Simulation summary

Formula; Symmetry; System; Functional; Mean distance to the nearest neighbour [Å]; Distance between the film's outermost nuclei [Å]; Shortest distance between two atoms [Å]
BaSrCuGe; R3m; (11-20) surface, 8.6 Å film; r²SCAN; 2.771; 7.079; 2.373